Computed values

HSE06 on r2SCAN geometries predicts that a Ga atom (bonded to 4 O; 3.38 Å from the defect) at an O vacancy holding one H (charge +1; as H on metal; the missing O was bonded to 3 Ga; nearest metals Ga at 1.7 Å, Ga at 2.1 Å, Ga at 2.3 Å, Ga at 3.3 Å and Ga at 3.3 Å) in a-Ga₂O₃ (remark: such values missed their lab check; a learned potential made the glass) has a quadrupole coupling C_Q of ⁷¹Ga of -12.4 MHz.
HSE06 on r2SCAN geometries predicts that a Ga atom (bonded to 5 O; 3.95 Å from the defect) at an O vacancy holding one H (charge +1; as H on metal; the missing O was bonded to 1 In and 2 Ga; nearest metals Ga at 1.6 Å, In at 2.3 Å, Ga at 2.7 Å, Ga at 2.9 Å and Ga at 3.2 Å) in amorphous indium-gallium oxide (1:5 In:Ga) (remark: such values missed their lab check; a learned potential made the glass; includes a lasting rearrangement of the glass; the sign means little, as η is near 1) has a quadrupole coupling C_Q of ⁷¹Ga of -7.7 MHz.
LAK on r2SCAN geometries predicts that a Ga atom (bonded to 4 O; 2.99 Å from the defect) at interstitial H (charge +1; as a hydroxyl; nearest metals Ga at 2.3 Å, Ga at 2.4 Å, In at 2.8 Å, Ga at 3.0 Å and Ga at 3.0 Å) in amorphous In-Ga oxide (In:Ga = 1:2) (remark: such values missed their lab check; a learned potential made the glass) has a quadrupole coupling C_Q of ⁷¹Ga of 17.8 MHz.
DFT (r2SCAN) predicts that a Ga atom (with a share of the trapped electrons; neighbours O at 1.91, 1.98 and 2.02 Å; nearest metal Ga at 2.65 Å; 1.55 Å from the defect) at an O vacancy holding one H (charge -1; as H on metal; the missing O was bonded to 2 Ga and 1 Zn; nearest metals Ga at 1.5 Å, Ga at 1.5 Å, Zn at 2.1 Å, Zn at 3.5 Å and Zn at 3.6 Å) in non-crystalline In–Ga–Zn oxide with [In]:[Ga]:[Zn] = 1:4:1 (remark: such values missed their lab check; a learned potential made the glass; metals trap two of the electrons, and in HSE06 such forms are almost never as stable as charge +1) has a quadrupole coupling C_Q of ⁷¹Ga of -28.0 MHz and a field-gradient asymmetry η of 0.22.
LAK on r2SCAN geometries predicts that a Ga atom (bonded to 4 O; 3.56 Å from the defect) at an O vacancy (charge +2; the missing O was bonded to 2 Ga and 1 Zn; nearest metals Zn at 2.2 Å, Ga at 2.7 Å, Ga at 3.3 Å, Ga at 3.5 Å and Zn at 3.5 Å) in amorphous Ga-Zn oxide (Ga:Zn = 2:1) (remark: such values missed their lab check; a learned potential made the glass) has a quadrupole coupling C_Q of ⁷¹Ga of -11.9 MHz.
HSE06 on r2SCAN geometries gives a Ga atom (bonded to 4 O at 1.82 to 1.96 Å) in amorphous gallium-zinc oxide (1:1 Ga:Zn) (defect-free quenched configuration #4) (remark: such values missed their lab check; a learned potential made the glass) a quadrupole coupling C_Q of ⁷¹Ga of -30.3 MHz.
HSE06 on r2SCAN geometries gives a Ga atom (bonded to 4 O; 2.89 Å from the defect) at interstitial H (charge -1; as a hydroxyl; nearest metals Zn at 2.2 Å, Zn at 2.4 Å, Zn at 2.4 Å, Zn at 2.4 Å and Zn at 2.7 Å) in amorphous gallium-zinc oxide (1:2 Ga:Zn) (remark: such values missed their lab check; a learned potential made the glass; metals trap two of the electrons, and in HSE06 such forms are almost never as stable as charge +1; includes a lasting rearrangement of the glass) a quadrupole coupling C_Q of ⁷¹Ga of 16.3 MHz.
DFT (r2SCAN) predicts that a Ga atom (bonded to 5 O at 1.89 to 1.98 Å) in amorphous indium-gallium oxide (2:1 In:Ga) (defect-free quenched configuration #8) (remark: such values missed their lab check; a learned potential made the glass) has a quadrupole coupling C_Q of ⁷¹Ga of -10.5 MHz and a field-gradient asymmetry η of 0.73.